compound, space group, system, theory, "Seebeck coefficient (1e+18 cm⁻³ doping, 900 K) [μV/K]", "Seebeck coefficient (1e+19 cm⁻³ doping, 900 K) [μV/K]", "Seebeck coefficient (1e+20 cm⁻³ doping, 900 K) [μV/K]", "Seebeck coefficient (1e+21 cm⁻³ doping, 900 K) [μV/K]"
Ac2O3, P-3m1, free holes, r2SCAN+SOC, 848, 650, 452, 254